With B2GP-PLYP-D3(BJ)//ωB97X-D3(BJ), we obtain for gas-phase negative ion formation via e⁻ + SbH$_2$(NH$_2$) → SbH(NH$_2$)⁻ + H (remark: not checked against measurements) a thermochemical reaction threshold ΔE(0 K) of 1.63 eV. Calculations on bis(ethylcyclopentadienyl)ruthenium adsorbed on Ru(0001) + (2×2)-O_hcp at θ = 1/4 (10 Pa gas pressure, 1.01 nm² cell) with transition-state theory on rev-vdW-DF2//r²SCAN+rVV10 (remark: not checked against measurements; crowded by its periodic images) yield a log10(θ) at adsorption-desorption equilibrium for the intact molecule, 250 °C, reactions ignored of -2.8. Calculations on the reaction H2(g) + Cl* → H* + HCl(g) (exchange with a surface group; the two bonds swap partners) at a surface Si atom that is rebonded to a step on Cl-passivated Si(001)-(2×1) with rebonded SB step edges (4.73 nm² supercell) with RPBE//r²SCAN+rVV10 (remark: not checked against measurements) yield a transition-state energy relative to the adsorbed state of 2.16 eV, a relative energy of the transition state (zero = separated reactants) of 2.28 eV and an E$_a$,rev (from adsorbed products) of 1.05 eV. With r²SCAN+rVV10, we obtain for yttrium on the nitrogen site in freestanding monolayer h-BN (remark: the electrons may not be bound; the same atoms are lower as another defect; the conduction band edge is a weakly bound state; such values missed their lab check) a (0/−) charge transition level below the CBM of 1.13 eV.